Simulation summary

r²SCAN gives the BiMg3Rh3 (11-20) surface (R-3m, rhombohedral) a specific surface energy of 1.1 J/m².